First-principles data

r2SCAN gives Sr2Ca3Rh2 (space group C2/m) an absorption of a small sphere in water (400 to 700 nm) of 24 μm²/μm³ and an absorption of a small sphere in water (700 to 1350 nm) of 7.6 μm²/μm³.